Formula & Symmetry & Case & Functional & Remark & Electron affinity [eV] & experiment \\
\hline
MgO(001) slab & #225 & 10.5 Å thick & r2SCAN & - & 1.2 & MgO (Fm-3m): electron affinity = 1 eV \\
ordered Hf0.5Ti0.5O2(010) slab & #18 & 10.1 Å thick & PBEsol & - & 3.9 & - \\
Ca2Si & Fm-3m & (111) surface, 4.1 Å film & HSE06@PBE & - & 2.0 & - \\
Ga3P3H2 & #160 & free-standing 2D crystal, 1 monolayer & PBE+D3(BJ) & doubtful & 2.2 & - \\